DFT results

Compound	Space group	Functional	Result
Nb6Pd7	R-3m	DFT (r2SCAN)	calculated density 10.16 g/cm^3; average nearest-neighbor distance ⟨dNN⟩ 2.660 Å; a-axis lattice constant 5.189 Å; lattice parameter c 27.39 Å; mean first-shell distance ⟨R⟩ for the Pd site 2.788 Å
Sn₂Ge (tin germanide)	Fm-3m	DFT (r2SCAN)	calculated density 6.220 g/cm^3; average nearest-neighbor distance ⟨dNN⟩ 2.996 Å; a-axis lattice constant 6.918 Å; mean distance between the tin site and the 4 closest atoms 2.996 Å